First-principles data

Compound, Symmetry, Case, Method, Remark, Oxygen-17 quadrupole coupling constant (QCC) [MHz], Voronoi atomic spin population ρ [electrons]
hafnia, #29, "La–Zr defect pair (La_Hf–Zr_Hf), charge 0, spin 1/2, about C1 symmetry, nucleus: O with 3 Hf at 2.11 to 2.24 Å and 1 La at 2.43 Å, 4.66 Å from the atom with the most spin", r²SCAN on HSE06 geometries, "a lower, rearranged state exists; the electron may be partly the host's own", -1.50, 0.027